Calculated properties

| formula | symmetry | functional | average volume per atom [Å^3/atom] |
|---|---|---|---|
| Au₄La | No. 139 | optB86b-vdW | 21.5 |